Calculated properties

Within r²SCAN, orthorhombic Mg5Pd6Si (space group Cmmm, no. 65) is found to have a formation energy of -0.7 eV/atom. monoclinic BiSbO3 (space group P2_1/c, no. 14) was studied in r²SCAN, where its formation energy equals -1.3 eV/atom. Bi2O3 (space group R-3c) was studied in r²SCAN, where its formation energy equals -1.2 eV/atom. In the lab, Bi2O3 (P21/c) shows a formation enthalpy of -573.9 kJ/mol. Within HSEsol, orthorhombic Cs2PbO3 (space group Cmcm, no. 63) is found to have a formation energy of -1.2 eV/atom. Within r²SCAN, cubic Cu4Pd12S7 (space group I-43m, no. 217) is found to have a formation energy of -0.2 eV/atom. Within r²SCAN, rhombohedral Zn2Sc2O5 (space group R3m, no. 160) is found to have a formation energy of -2.8 eV/atom. Within r²SCAN+rVV10, monoclinic OsGe2 (space group C2/m, no. 12) is found to have a formation energy of -0.1 eV/atom. ZnNiF6 (space group R-3) was studied in r²SCAN+rVV10, where its formation energy equals -2.1 eV/atom. Within r²SCAN, hexagonal CsSc21B24Sb6N6 (space group P-62m, no. 189) is found to have a formation energy of -1.1 eV/atom. rhombohedral Hf9N8Te8 (space group R-3m, no. 166) was studied in r²SCAN, where its formation energy equals -1.4 eV/atom. trigonal ThAl2Ge2 (space group P-3m1, no. 164) was studied in r²SCAN, where its formation energy equals -0.4 eV/atom. Within r²SCAN+rVV10, orthorhombic Rb4CaY2HfO8 (space group Cmce, no. 64) is found to have a formation energy of -2.9 eV/atom. Within r²SCAN, orthorhombic Mn2ZrO6 (space group Pbcn, no. 60) is found to have a formation energy of -2.6 eV/atom. Within HSEsol, triclinic K24AgBi7Cl48 (space group P-1, no. 2) is found to have a formation energy of -1.7 eV/atom. Within r²SCAN+U, monoclinic Y2Cu3O6 (space group C2/m, no. 12) is found to have a formation energy of -2.1 eV/atom. orthorhombic NaNbB2O6 (space group Cmc2_1, no. 36) was studied in r²SCAN, where its formation energy equals -2.6 eV/atom. Within r²SCAN, Co16Al14SiB (space group Cm) is found to have a formation energy of -0.5 eV/atom. tetragonal MgTi2O4 (space group I4_1/a, no. 88) was studied in r²SCAN+U, where its formation energy equals -3.1 eV/atom. Within r²SCAN+rVV10, tetragonal In8As7NS32 (space group P-4, no. 81) is found to have a formation energy of -0.2 eV/atom. tetragonal La2FeO4 (space group I4/mmm, no. 139) was studied in r²SCAN, where its formation energy equals -3.0 eV/atom. Within r²SCAN, rhombohedral Ba3Rh2O9 (space group R-3c, no. 167) is found to have a formation energy of -1.8 eV/atom. Within r²SCAN, triclinic Hf8Ge15RuO48 (space group P1, no. 1) is found to have a formation energy of -2.4 eV/atom. cubic NaBaHfTaO6 (space group F-43m, no. 216) was studied in HSE, where its formation energy equals -3.1 eV/atom. Within r²SCANh, triclinic CaY7Mn7ThO24 (space group P1, no. 1) is found to have a formation energy of -3.1 eV/atom. Within r²SCAN, orthorhombic La2SmO3I3 (space group Cmme, no. 67) is found to have a formation energy of -3.0 eV/atom. rhombohedral NaHf3Zr6Al6C12Bi2 (space group R-3m, no. 166) was studied in r²SCAN, where its formation energy equals -0.7 eV/atom. Within LDA, Ni4BP7 (space group R3) is found to have a formation energy of -0.3 eV/atom. cubic Sc4CuAu3 (space group Im-3m, no. 229) was studied in r²SCAN, where its formation energy equals -0.7 eV/atom. tetragonal TaRu2 (space group I4/mmm, no. 139) was studied in r²SCAN, where its formation energy equals -0.1 eV/atom. trigonal Y2CF2 (space group P-3m1, no. 164) was studied in r²SCAN, where its formation energy equals -2.7 eV/atom. triclinic TlLa15In15IrO48 (space group P1, no. 1) was studied in r²SCANh, where its formation energy equals -2.7 eV/atom. Within r²SCAN, tetragonal Ba8Bi4ScGa3O24 (space group I4/mmm, no. 139) is found to have a formation energy of -2.3 eV/atom.